Computed values

We ran r²SCAN+rVV10 on a T-phase (P42/nmc) Hf0.5Zr0.5O2 (100) film with 8 layers of metal ions and vacuum on both sides (indexed on a 3.6 × 3.6 × 5.2 Å cell, Hf and Zr in alternate planes, with 3 H2O taken up on each face per 37 Å² cell) (remark: not checked against measurements; it may have no barrier to the lower form; only metastable) and found that its average Bader charge q of non-cation-bound H2O at the surface is 0.00 e, its ⟨M–H2O⟩ bond length for surface H2O on 1 metal center is 2.29 Å and its mean net Bader charge of H2O attached to 1 cation at the surface is 0.01 e.

We ran r²SCAN+rVV10 on a T-phase (P42/nmc) HfO2 (001) film with 6 layers of metal ions and vacuum on both sides (indexed on a 3.6 × 3.6 × 5.2 Å cell, with 3 H2O taken up on each face per 25 Å² cell) (remark: not checked against measurements; the film left that phase as it relaxed, and what it became depends on the search; some molecules are loosely bound and turn easily; sensitive to the arrangement of H) and found that its mean Bader charge of H2O bound to no cations (at the face with the lower vacuum level) is 0.00 e.

We ran r²SCAN+rVV10 on a substrate-free ZrO2 film 6 cation layers thick, cut parallel to the (010) plane of the monoclinic P21/c crystal (with 4 H2O taken up on each face per 27 Å² cell) (remark: not checked against measurements) and found that its average Bader charge q of non-cation-bound H2O at the surface is 0.00 e.